DFT results

Formula & Space group & System & Theory & Remark & Result \\
\hline
C4 Hf1 Nb5 & P1̄ & V_C⁰ defect (next to 1 Hf and 5 Nb), 30-atom cell & r2SCAN & - & mean radial displacement of the defect's first coordination shell (positive outward) 0.032 Å; largest host-atom relaxation distance 0.080 Å \\
ordered In₁.₅Al₀.₅Se₃ & Cm & - & r²SCAN+rVV10 & - & theoretical largest energy gap near the Fermi level 0.671 eV; theoretical HOMO-LUMO gap 0.671 eV \\
Ge5 Si1 Sn6 & P3m1 & V_Ge⁰ defect (site 1 of 5), 36-atom cell, from the pure elements & PBEsol & - & energy of formation 0.19 eV \\
Cu3 Ge2 Sr1 & C2/m & (110)-oriented surface, 3.9 Å film & PBEsol & - & density of states N(E) averaged over approximately EF ± 0.2 eV 0.614 states/eV per atom \\
Mg4La2PtCu & Amm2 & - & PBEsol & - & density of states N(E) averaged over approximately EF ± 0.4 eV 0.605 states/eV per atom \\
Ag4 Al3 Ga1 Te8 & P1 & - & PBEsol & - & ΔHf -0.23 eV/atom \\
Cd1 Hg1 S4 Zn2 & Pm & - & vdW-DF3-opt1 & - & conduction-band effective mass 0.09 m0 \\
CoCuSn4 & P4/mmm & Fe substituting for Cu, 1 in 4 & PET-OMat-S (machine-learned potential) & - & substitution energy E_sub 0.28 eV \\
Ag2 Ca1 Li2 P2 & R3̄m & (112̄0)-oriented surface, 10.6 Å film & r2SCAN & - & E_vac − E_CBM 3.89 eV \\
Ni3 Pd1 Sn4 Sr2 & P4̄m2 & Snᵢ⁰ defect, 30-atom cell, from the pure elements & PBEsol & doubtful & energy of formation 1.57 eV \\
Pd4 Si4 Sr1 & I4/m & (100)-oriented surface, 8.3 Å film & mBEEF & - & vacuum work function 4.23 eV \\
Cu2 Fe1 Ge1 Se4 & Fmm2 & Al_Ge defect, 1 in 4 & PBEsol & - & substitution energy E_sub -1.30 eV \\
In8 Sr1 & I4/mmm & (100)-oriented surface, 9.8 Å film & BEEF-vdW & doubtful: it includes the strain energy of another functional's geometry & surface energy 0.41 J m-2 \\
In1 Mn1 S3 Ti1 & Cmcm & Mn_Ti⁰ defect, 36-atom cell & PBEsol+DMFT & not the ground state & largest long-lived d-shell local moment in the paramagnetic state 4.362 μ_B; max. d-shell μ_inst 4.420 μ_B \\
WNi3Zn2 & P4/mmm & (110) surface, 3.8 Å film & vdW-DF-cx & - & density of states N(E) averaged over approximately EF ± 0.2 eV 0.849 states/eV per atom \\
Cu1 Zn8 & I4/mmm & (110)-oriented surface, 11.4 Å film & PBEsol & doubtful & density of states N(E) averaged over approximately EF ± 0.2 eV 0.339 states/eV per atom \\